Calculated properties

[PBE] ScNbO4 (P21): E_f = -3.07 eV per atom
[RPBE] hexagonal InNi₂, under an applied pressure of 6 GPa (remark: doubtful): density of states within about 0.2 eV of the Fermi energy = 0.631 states/eV per atom